According to GLLB-SC, orthorhombic InAl2N3 (space group Cmc2_1, No. 36) has a mean electron mass of 0.29 m_e.
At the GLLB-SC level, Mg2Cd4Se3Te3 (space group P3m1) shows a mean electron mass of 0.14 m_e.
At the SCAN level, monoclinic Li2TaNbO6 (space group C2, No. 5) shows a mean electron mass of 1.78 m_e.
According to DFT (r2SCAN), tetragonal BaSrTi2O6 (space group I4mm, No. 107) (+2.4% isotropic strain within the (001) plane) has a mean electron mass of 0.66 m_e.